Simulation summary

Compound & Case & Functional & Remark & Result \\
\hline
As$_{2}$Se$_{3}$ glass & one H2O molecule, transition state with closest guest–host pair H···Se at 2.32 Å, in one cell's bottleneck centred 1.99 Å from the nearest atom of the glass without the guest & r2SCAN+rVV10 & a learned potential made the glass; one of the path's saddles is unconfirmed, so the barrier may be too low; a lower path may be missing & 7th highest harmonic vibrational wavenumber of the guest in the rigid glass 220 cm⁻¹; 8th highest harmonic vibrational wavenumber of the guest in the rigid glass 160 cm⁻¹ \\
Ta$_{3}$N$_{5}$ glass & one Ar atom, at one cell's bottleneck, in a ring of 5 Ta and 5 N atoms, centred 1.58 Å from the nearest atom of the undisturbed glass, closest contact Ar to N 2.49 Å, at the transition state & r2SCAN+rVV10 & a learned potential made the glass; bonds of the glass change; a lower path may be missing & ω$_{harm}$ of the guest (highest mode, fixed host) 310 cm⁻¹; 2nd highest harmonic frequency of the guest (host atoms fixed) 240 cm⁻¹ \\
amorphous MgSiO3 & one Ar atom, at one cell's lowest site, centred 2.3 Å from the nearest atom of the undisturbed glass, closest contact Ar to O 2.86 Å, at rest & r2SCAN+rVV10 & a learned potential made the glass; bonds of the glass change & ω$_{harm}$ of the guest (highest mode, fixed host) 150 cm⁻¹; 2nd highest harmonic frequency of the guest (host atoms fixed) 120 cm⁻¹; 3rd highest harmonic vibrational wavenumber of the guest in the rigid glass 60 cm⁻¹ \\
BSG (Si$_{30}$B$_{8}$O$_{72}$, B:Si = 4:15) & one CO2 molecule, at one cell's bottleneck, in a ring of 6 Si, 2 B and 8 O atoms, centred 1.98 Å from the nearest atom of the undisturbed glass, closest contact C to O 2.32 Å, at the transition state & r2SCAN+rVV10 & the glass is a bond-switching model & ω$_{harm}$ of the guest (highest mode, fixed host) 2410 cm⁻¹; 2nd highest harmonic frequency of the guest (host atoms fixed) 1350 cm⁻¹; 3rd highest harmonic vibrational wavenumber of the guest in the rigid glass 640 cm⁻¹; 4th highest harmonic vibrational wavenumber of the guest in the rigid glass 590 cm⁻¹; 5th highest harmonic vibrational wavenumber of the guest in the rigid glass 260 cm⁻¹; 6th highest harmonic vibrational wavenumber of the guest in the rigid glass 230 cm⁻¹ \\
SnO$_{2}$ glass & one triplet O2 molecule, at one cell's bottleneck, in a ring of 5 Sn and 5 O atoms, centred 1.64 Å from the nearest atom of the undisturbed glass, closest contact O to O 2.04 Å, at the transition state & r2SCAN+rVV10 & a learned potential made the glass; the search can miss sites where the gas takes an electron or reacts; the gas is partly an ion, which semilocal DFT favours; some of the gas's spin passes to the glass; a lower path may be missing & ω$_{harm}$ of the guest (highest mode, fixed host) 1100 cm⁻¹; 2nd highest harmonic frequency of the guest (host atoms fixed) 500 cm⁻¹; 3rd highest harmonic vibrational wavenumber of the guest in the rigid glass 410 cm⁻¹; 4th highest harmonic vibrational wavenumber of the guest in the rigid glass 320 cm⁻¹; 5th highest harmonic vibrational wavenumber of the guest in the rigid glass 270 cm⁻¹ \\
GeSe$_{2}$ glass & one Ne atom, at one cell's bottleneck, in a ring of 10 Ge and 10 Se atoms, centred 2.5 Å from the nearest atom of the undisturbed glass, closest contact Ne to Se 2.78 Å, at the transition state & r2SCAN+rVV10 & a learned potential made the glass & ω$_{harm}$ of the guest (highest mode, fixed host) 190 cm⁻¹; 2nd highest harmonic frequency of the guest (host atoms fixed) 100 cm⁻¹ \\
Y$_{2}$O$_{3}$ glass & one Ar atom, at rest in the deepest energy well of a single cell, centered 1.41 Å from the closest atom of the undisturbed matrix, with a closest contact of 2.78 Å between Ar and Y & r2SCAN+rVV10 & a learned potential made the glass; bonds of the glass change & ω$_{harm}$ of the guest (highest mode, fixed host) 200 cm⁻¹; 2nd highest harmonic frequency of the guest (host atoms fixed) 160 cm⁻¹; 3rd highest harmonic vibrational wavenumber of the guest in the rigid glass 150 cm⁻¹ \\
HfAl$_{2}$O$_{5}$ glass & one H2 molecule, at one cell's bottleneck, in a ring of 4 Al, 2 Hf and 6 O atoms, centred 1.5 Å from the nearest atom of the undisturbed glass, closest contact H to O 2.08 Å, at the transition state & r2SCAN+rVV10 & a learned potential made the glass; for the intact gas, which may also react with the glass & ω$_{harm}$ of the guest (highest mode, fixed host) 4410 cm⁻¹; 2nd highest harmonic frequency of the guest (host atoms fixed) 1050 cm⁻¹; 3rd highest harmonic vibrational wavenumber of the guest in the rigid glass 570 cm⁻¹; 4th highest harmonic vibrational wavenumber of the guest in the rigid glass 540 cm⁻¹; 5th highest harmonic vibrational wavenumber of the guest in the rigid glass 380 cm⁻¹ \\
Y$_{2}$Si$_{2}$O$_{7}$ glass & one N2 molecule, at one cell's bottleneck, in a ring of 3 Y, 2 Si and 5 O atoms, centred 1.74 Å from the nearest atom of the undisturbed glass, closest contact N to O 2.27 Å, at the transition state & r2SCAN+rVV10 & a learned potential made the glass; bonds of the glass change; a lower path may be missing & ω$_{harm}$ of the guest (highest mode, fixed host) 2370 cm⁻¹; 2nd highest harmonic frequency of the guest (host atoms fixed) 430 cm⁻¹; 3rd highest harmonic vibrational wavenumber of the guest in the rigid glass 310 cm⁻¹; 4th highest harmonic vibrational wavenumber of the guest in the rigid glass 250 cm⁻¹; 5th highest harmonic vibrational wavenumber of the guest in the rigid glass 210 cm⁻¹ \\
organosilicate glass (SiCOH) with one methyl group to each Si (modelled as Si22C22O33H66) & one Kr atom, at one cell's bottleneck, centred 1.75 Å from the nearest atom of the undisturbed glass, closest contact Kr to H 2.79 Å, at the transition state & r2SCAN+rVV10 & the glass is a bond-switching model; the barrier is only a lower bound for its path; one of the path's saddles is unconfirmed, so the barrier may be too low & ω$_{harm}$ of the guest (highest mode, fixed host) 90 cm⁻¹; 2nd highest harmonic frequency of the guest (host atoms fixed) 80 cm⁻¹ \\
GeS$_{2}$ glass & one Ne atom, at rest in the deepest energy well of a single cell, centered 3.22 Å from the closest atom of the undisturbed matrix, with a closest contact of 3.23 Å between Ne and S & r2SCAN+rVV10 & a learned potential made the glass; a lower site may be missing & ω$_{harm}$ of the guest (highest mode, fixed host) 70 cm⁻¹; 2nd highest harmonic frequency of the guest (host atoms fixed) 40 cm⁻¹ \\
fluorosilicate glass (SiOF) with 7% F (modelled as Si36F8O68) & one NH3 molecule, at one cell's bottleneck, in a ring of 10 Si and 10 O atoms, centred 2.28 Å from the nearest atom of the undisturbed glass, closest contact H to O 2.07 Å, at the transition state & r2SCAN+rVV10 & the glass is a bond-switching model & 7th highest harmonic vibrational wavenumber of the guest in the rigid glass 390 cm⁻¹; 8th highest harmonic vibrational wavenumber of the guest in the rigid glass 340 cm⁻¹; 9th highest harmonic vibrational wavenumber of the guest in the rigid glass 300 cm⁻¹; 10th highest harmonic vibrational wavenumber of the guest in the rigid glass 200 cm⁻¹; 11th highest harmonic vibrational wavenumber of the guest in the rigid glass 150 cm⁻¹ \\